DFT results

We ran DFT (PBEsol) on BaCa<sub>2</sub>O<sub>12</sub>SrTi<sub>4</sub> (space group #139) (remark: doubtful: it includes the strain energy of another functional's geometry) and found that its ΔH<sub>mix</sub> relative to BaCaTi<sub>2</sub>O<sub>6</sub> (P4/mmm) and SrCaTi<sub>2</sub>O<sub>6</sub> (P4/mmm) is 2.323 meV atom⁻¹.
We ran MACE-MPA-0 (machine-learned potential) on the (10-10) surface plane of α-AlLiO<sub>2</sub> (t<sub>film</sub> = 8.2 Å) and found that its surface formation energy is 3.13 J m⁻².